DFT (r2SCAN) predicts that Sc2NbCo5Si2 (space group P4/mbm, No. 127) has a Sc 3d orbital occupancy per atom of 1.9, a Sc 3d-band center vs. EF (occupied states) of -2.26 eV, a Nb 4d orbital occupancy per atom of 4.3, a Nb 4d-band center vs. EF (occupied states) of -2.74 eV, a Co 3d orbital occupancy per atom of 7.9 and a Co 3d-band center vs. EF (occupied states) of -2.23 eV.
r2SCAN+rVV10 gives Rb8Sb2Se (space group Immm, No. 71) a Rb 4p orbital occupancy per atom of 6.0, a centroid of the occupied Rb 4p PDOS (E_VBM = 0) of -12.38 eV, a Sb 5s orbital occupancy per atom of 1.8, a centroid of the occupied Sb 5s PDOS (E_VBM = 0) of -7.22 eV, a Sb 5p orbital occupancy per atom of 4.8 and a centroid of the occupied Sb 5p PDOS (E_VBM = 0) of -0.37 eV.
r2SCAN+rVV10 predicts that BaSr3Ir (space group Pmn21) has a Ba 5p orbital occupancy per atom of 6.0, a Ba 5p-band center vs. EF (occupied states) of -14.15 eV, an Ir 5d orbital occupancy per atom of 8.9 and an Ir 5d-band center vs. EF (occupied states) of -1.76 eV.
r2SCAN+rVV10 predicts that MnN2Br2 (space group C2/m, No. 12) has a Mn 3d orbital occupancy per atom of 5.3, a centroid of the occupied Mn 3d PDOS (E_VBM = 0) of -2.33 eV, a N 2p orbital occupancy per atom of 3.0, a centroid of the occupied N 2p PDOS (E_VBM = 0) of -5.48 eV, a Br 4p orbital occupancy per atom of 5.5 and a centroid of the occupied Br 4p PDOS (E_VBM = 0) of -2.57 eV.